Compound & Space group & Functional & C44 [GPa] & VRH Poisson's ratio & Speed of sound (longitudinal, polycrystalline) [km s⁻¹] & Shear sound speed (polycrystalline) [km s⁻¹] & Debye temperature (elastic) [K] \\
\hline
Pb₂SbBr & R3̄m & PET-OMAD-S (machine-learned potential) & 25.57 & 0.329 & 2.809 & 1.420 & 148.7 \\